{"compound": "Si–Ge bond cleavage in Si(GeH3)2(OH)-GeH3 (SiGe cluster model) by HF2⁻ and NH4⁺ in aqueous solution", "system": "3 further explicit waters, etchant at 1 mol/L, its parts already together, associative path", "method": "r²SCAN-D4/SMD//B3LYP-D4", "remark": "this method missed its lab check; no saddle was found, so a constrained structure stands in for it", "ΔG(isolated reactants → transition state 2) for cleavage of the Si–Ge bond at 25 °C [kJ/mol]": 63.3}
{"compound": "neutral Si–Ge bond hydrolysis in SiH2(GeH3)–GeH3 (SiGe cluster model) in water", "system": "2 further explicit waters, in pure water, direct path with no adduct", "method": "ωB97M-V/C-PCM//B3LYP-D4", "remark": "this method missed its lab check; in ωB97M-V/SMD it lies below a neighboring minimum, so is no barrier from that side", "relative Gibbs energy of TS2 (2 H transfers, 25 °C, separated reactants = 0) [kJ/mol]": 104.7}
{"compound": "H3PO4-assisted Si-N hydrolysis step in aqueous etching of SiCN (modeled by the Si(OH)3-NHSi(CH3)3 cluster)", "system": "3 further explicit waters, etchant at 1 mol/L, associative path", "method": "PBE0-D3(BJ)/SMD//B3LYP-D4", "remark": "this method missed its lab check; in ωB97M-V/SMD it lies below a neighboring minimum, so is no barrier from that side", "ΔG(separated reactants → TS2) at 25 °C (H transfer) [kJ/mol]": 12.7}
{"compound": "aqueous Ti–N bond cleavage by HF and H3O⁺ in the TiF3-NHTi(OH)3 cluster model of an oxidized titanium nitride surface", "system": "3 further explicit waters, etchant at 1 mol/L, its parts already together, a path on which the metal first binds the new group", "method": "r²SCAN-D4/SMD//B3LYP-D4", "remark": "this method missed its lab check; in ωB97M-V/SMD it lies below a neighboring minimum, so is no barrier from that side; includes the metal's uptake of water; the metal may hold too few waters; forms with a further bridge, which can be much lower, were left out", "ΔG(separated reactants → TS2) at 25 °C (H transfer) [kJ/mol]": -79.5}
{"compound": "ethylenediamine-assisted reaction Si(OSiH3)3-OH + H2O (aq, Si-O cleavage, SiO2 cluster model)", "system": "3 further explicit waters, etchant at 1 mol/L, associative path", "method": "LC-ωPBE-D3(BJ)/SMD//B3LYP-D4", "remark": "this method missed its lab check; in ωB97M-V/SMD it lies below a neighboring minimum, so is no barrier from that side", "ΔG(separated reactants → TS2) at 25 °C (H transfer) [kJ/mol]": 33.3}
{"compound": "aq. Br2 oxidation of InCl2(H2O)-SbH2 (In-Sb bond, InSb cluster model)", "system": "3 further explicit waters, etchant at 1 mol/L, multistep oxidation", "method": "LC-ωPBE-D3(BJ)/SMD//B3LYP-D4", "remark": "this method missed its lab check; the vibrations don't confirm a saddle; includes the metal's uptake of water; the metal may hold too few waters", "ΔG(isolated reactants → transition state 2) for cleavage of the In–Sb bond at 25 °C [kJ/mol]": -176.6}
{"compound": "cleavage of the SiH-Si backbond by NH2O⁻ in water at a corner of the H-capped Si10 cage model of Si(111)", "system": "3 further explicit waters, etchant at 1 mol/L, associative path", "method": "ωB97M-V/C-PCM//B3LYP-D4", "remark": "this method missed its lab check; no saddle was found, so a constrained structure stands in for it", "ΔG_TS2 (Si-Si breaking, T = 25 °C, relative to the free reactants) [kJ/mol]": 33.6}
{"compound": "aq. H2O2 oxidation of In(OH)2(H2O)-AsH2 (In-As bond, InAs cluster model)", "system": "no further explicit waters, etchant at 1 mol/L, multistep oxidation", "method": "PBE0-D3(BJ)/SMD//B3LYP-D4", "remark": "this method missed its lab check; in ωB97M-V/SMD it lies below a neighboring minimum, so is no barrier from that side; includes the metal's uptake of water; the metal may hold too few waters", "relative Gibbs energy of TS2 (2 H transfers, 25 °C, separated reactants = 0) [kJ/mol]": -241.2}
{"compound": "aqueous cleavage of the Si-O bond of Si(OSiH3)2(O⁻)-OSiH3 (a cluster model of SiO2 in an alkali) by HF with H3O⁺", "system": "3 further explicit waters, etchant at 1 mol/L, its parts already together, associative path", "method": "LC-ωPBE-D3(BJ)/SMD//B3LYP-D4", "remark": "this method missed its lab check; in ωB97M-V/SMD it lies below a neighboring minimum, so is no barrier from that side", "ΔG(separated reactants → TS2) at 25 °C (H transfer) [kJ/mol]": -47.8, "ΔG(TS3, Si–O cleavage) vs. separated reactants at 25 °C [kJ/mol]": -40.8}